Simulation summary

| Compound | Space group | Case | Theory | Remark | Average ε∞ | Direction-averaged n(0) |
|---|---|---|---|---|---|---|
| Cs2K2TiTe4 | C222 | - | r2SCAN meta-GGA | - | 3.239 | 1.800 |
| CaTlO6Br | P312 | on the lattice of CaTlO6I | DFT (PBEsol) | doubtful | 4.718 | 2.172 |